alpha-Zr [P63/mmc], (11-23) surface by r2SCAN+rVV10 → E_vac − E_F 3.38 eV; vs measured: Zr (hcp, P63/mmc): work function = 4.1 eV (298.15 K)